Computed values

At the r2SCAN level, monoclinic CsRb3HFBr2 (No. 6) shows a relative permittivity εr (electronic contribution, averaged over directions) of 2.468 and a directionally averaged long-wavelength refractive index of 1.571.
According to r²SCAN+rVV10, rhombohedral In4BAs5 (No. 160) has an electronic density of states near the Fermi level (within about 0.2 eV) of 0.040 states/eV per atom.